[DFT (r2SCAN)] 4H-carborundum (P63mc, no. 186), fluorine-for-carbon substitution adjacent to a fluorine interstitial (F_C–F_i), at a cubic (k) C lattice site, total spin moment 1 μB in the +1 charge state and 0 μB in the 0 charge state (remark: such values missed their lab check): emission width at 0 K (hole capture at charge 0) = 0.27 eV
[r2SCAN on r2SCAN+rVV10 geometries] F-covered Si(100)-p(2×1) with all dimers doubly occupied (one F per dimer Si), C atom (bonded to 3 H and N; C-N 1.45 Å; one of 4 alike) of intact adsorbed ZrCp(NMe2)3, surface coverage 0.85 nm⁻² (remark: at best metastable, as a reacted form is lower): Bader charge of C (ground state) = 0.33 e, Bader charge of C (with the core hole, counting its charge) = -0.75 e, adsorbate's gain of Bader electrons with the core hole (which overstates the charge transfer) = 0.12, range of the initial-state C 1s shifts over the like atoms (highest less lowest) = 0.48 eV
[RPBE] adsorbed Sn monomer at a type-B step (triangular microfacet) on Ir(111): energy at the step's foot relative to the terrace = -0.571 eV
[DFT (PBEsol)] uncovered (0001) face of ruthenium, band of the bend of CH bonded to two C and Ru (mixed with the C-C stretch of CH bonded to two C and Ru; the highest in wavenumber of 6 such; 2 modes per cell) at the reacting site after the step RuCp2 → C10H9Ru* + H* (RuCp2 dissociates at a C-H bond of a ring), 1.0 nm² supercell (remark: such values missed their lab check in r2SCAN+rVV10; the product may have lower forms): harmonic wavenumber (intensity-weighted mean) = 1394 cm-1
[r2SCAN molecular dynamics] reconstructed clean m-HfO2(001) surface, subsequently with O exchanged for 2 F (5.7 per nm²), recoil ejection of F from the surface, single trajectory, topmost F bonded to 1 surface Hf atom and given 8.017 eV of kinetic energy along the outward normal, 1.06 nm² supercell, T = 0 K (remark: the fragment may still share charge with the slab where its flight was stopped): gain in potential energy (at 6.17 fs) = 1.48 eV, gain in potential energy (at 13.24 fs) = 3.24 eV, gain in potential energy (at 20.08 fs) = 4.31 eV, gain in potential energy (at 29.55 fs) = 5.24 eV, gain in potential energy (at 40.37 fs) = 5.77 eV, gain in potential energy (at 50.21 fs) = 5.96 eV
[binary-encounter-Bethe (BEB) theory on G0W0 levels//ωB97X-D3(BJ)] gaseous SiMeI2, name: diiodo(methyl)silicon (remark: not checked against measurements): total electron-impact ionization cross section at 10 eV = 0.377 Å², total electron-impact ionization cross section at 12 eV = 2.12 Å², total electron-impact ionization cross section at 15 eV = 5.28 Å², total electron-impact ionization cross section at 20 eV = 9.83 Å², total electron-impact ionization cross section at 30 eV = 15.1 Å², total electron-impact ionization cross section at 50 eV = 17.9 Å²
[r2SCAN+rVV10] amorphous SiO2 of ordinary density, built by bond switching, reaction Si-O + HBr → Si-Br + H-O of one molecule with one Si-O bond, at one 1.6 Å bond picked as typical, with the attacked Si bonded to 4 O, and the leaving O to 2 Si at an angle of 155° to the bond (remark: not checked against measurements; the glass is a bond-switching model): energy of the molecule beside the bond before it reacts (relative to the free gas and the empty glass) = 0.43 eV
[r2SCAN ΔSCF on HSE06 geometries] amorphous Al2O3/amorphous InGaZn4O7 heterostructure, Zn atom (bonded to 4 O at 1.96 to 2.13 Å; 4.1 Å from the defect's centre; 1.3 Å into the amorphous Al2O3 from the interface) at C on O's site with added H (charge +7; 2.8 Å into the amorphous InGaZn4O7 from the interface) in a stack (remark: atoms' shifts narrowly missed their lab check; one small model of the interface; includes a wider rearrangement of the stack; an unsure alignment; atoms move off their sites): core-level Zn 2p binding-energy shift (relative to the same atom without the defect) = 1.95 eV